HSE06+D3(BJ) run on BrPPo (P3m1) finished: E_f = -0.11 eV per atom